Computed values

## trigonal CaMn2P2 (calcium manganese phosphide) (P-3m1)
r2SCAN+rVV10 results
magnetisation: 0.00 T
lead of parallel spins over the best other order: -416 meV per magnetic atom